Calculated properties

Task: estimate the r2SCAN result for fcc Rh Σ11 (113)[1-10] symmetric tilt grain boundary containing N solute (energetically preferred interstitial position, 0.84 nm² of boundary area per solute atom) (remark: this method missed its lab check).
Answer: solute binding energy relative to an interstitial site in bulk Rh, negative if bound -0.52 eV

Task: estimate the r2SCAN result for N at the coincidence heterointerface of Rh(111) on Si-terminated 3C-SiC(111) (most stable interstitial site, one solute atom per 0.75 nm², matched at 4:3 surface cells, rotated by 30°, SiC strained by 0.7% and 0.7%) (remark: not checked against measurements; an idealized interface, with no sites tried inside the SiC).
Answer: solute binding energy relative to an interstitial site in bulk Rh, negative if bound -1.06 eV

Task: estimate the r2SCAN result for O at the Rh/TiN coincidence phase boundary with (111) planes facing each other and N-terminated TiN (substitution at the most compressed Rh site, coverage one solute per 1.00 nm², 16 and 13 surface cells matched, relative rotation 13.9°, TiN strained -0.4% and -0.4%) (remark: not checked against measurements; an idealized interface, with no sites tried inside the TiN).
Answer: solute binding energy relative to an interstitial site in bulk Rh, negative if bound -0.82 eV